Computed values

formula	space group	case	functional	remark	result
Sn2Nb(101)	I4/mcm	film 8.6 angstroms in thickness	DFT-LDA	doubtful: it includes the strain energy of another functional's geometry	surface energy γ 1.3 J m-2
Ta5Pt	C2/m	(100) surface, 14.4 Å film	HISS	-	density of states N(E) averaged over approximately EF ± 0.2 eV 0.611 states/eV per atom
Y6N5F(010)	C2/m	film 5.2 angstroms in thickness	HSE12s	-	WF 2.7 eV
SnCu2MgSe4	P-42m	-	r2SCAN+D3(BJ)	doubtful: the average over energy may be far from the value at the Fermi level itself, and can even change the other way	density of states N(E) averaged over approximately EF ± 0.4 eV 0.206 states/eV per atom
HgSnS2	P-3m1	Ge_Sn, on 1 of 9 sublattice sites	BLYP	-	computed ε(lowest unoccupied) − ε(highest occupied) 0.188 eV
AlTaSi(0001)	P3_212	film 13.5 angstroms in thickness	WC	-	density of states N(E) averaged over approximately EF ± 0.2 eV 0.497 states/eV per atom
Zr3S	P1	-	r2SCAN+D3(BJ)-ATM	-	density of states N(E) averaged over approximately EF ± 0.4 eV 0.730 states/eV per atom
GaZnMg6	C2/m	C_i^0, 32-atom supercell, elemental reference states	PET-OMat-S (machine-learned potential)	-	formation enthalpy 0.8 eV
Sc4CSeS2	I4/mmm	-	HSE06 hybrid DFT	-	C33 227.3 GPa; C44 61.72 GPa; maximum zone-centre phonon frequency ω_max of the modelled cell 551.5 cm⁻¹; Poisson's ratio (Hill) 0.210; vL (polycrystal) 7.195 km s⁻¹; polycrystalline shear wave velocity 4.359 km s⁻¹
Zr2WSi2	P4/mbm	-	HSE06 hybrid DFT	-	mean atomic volume 17 Å³ per atom
Ba2Bi2O2Te3	C2/m	-	SevenNet-0 (machine-learned potential)	-	lowest ω_opt(Γ) (< 0 if imaginary) 31.37 cm⁻¹
Ga3In3PSb5	Cm	Hg_In (next to 1 P and 3 Sb), on 1 of 9 sublattice sites	HSE06 hybrid DFT	-	computed largest spacing between adjacent energy levels near the Fermi level 0.206 eV; computed ε(lowest unoccupied) − ε(highest occupied) 0.000 eV
Ba6Sr2Pd	Fm-3m	-	r2SCAN+D3(BJ)	-	computed ε(lowest unoccupied) − ε(highest occupied) 0.000 eV
FePt2	P63/mmc	(10-10) surface, 14.9 Å film	HSE06 hybrid DFT	doubtful: it includes the strain energy of another functional's geometry	surface energy γ 1.7 J m-2
Ag2CaBa2S4(010)	C2/m	film 8.1 angstroms in thickness	DFT (PBEsol)	-	VBM depth below vacuum 3.9 eV
Mg2Ir5AlB2	P4/mbm	-	r2SCAN meta-GGA	-	density of states N(E) averaged over approximately EF ± 0.4 eV 0.267 states/eV per atom
BaPd2Au4	I4/mmm	(100) surface, 10.5 Å film	r2SCAN meta-GGA	-	surface energy γ 0.8 J m-2
Hg2Zn2SeTe3	Cm	-	BEEF-vdW	-	mean atomic volume 33 Å³ per atom
NiCo2Ta	-	(100)-oriented film, thickness ~9 Å, Ir replacing the outermost Co atoms	DFT (PBEsol)	-	WF 4.8 eV
Bi2STeI2	Pm	sheet, 1 layer	TASK	-	computed minimum direct band gap 2.682 eV
Zn6AuCu2Ta3	Cmmm	-	HSE12s+SOC	-	computed band-gap energy 0.0 eV
AlIn2La6	P31m	-	AM05	-	density of states N(E) averaged over approximately EF ± 0.4 eV 1.294 states/eV per atom
CuNiZr2	P2_1/m	-	PBEsol+DMFT	-	long-time d-shell moment in the paramagnet (maximum over sites) 0.045 μ_B; largest instantaneous d-shell moment m_inst 1.055 μ_B; QP mass enhancement 1.046
Ti3TaAl2N2	P3m1	C substituting for N (next to 3 Ta and 3 Ti), 1 in 8	DFT (PBEsol)	-	density of states N(E) averaged over approximately EF ± 0.4 eV 0.411 states/eV per atom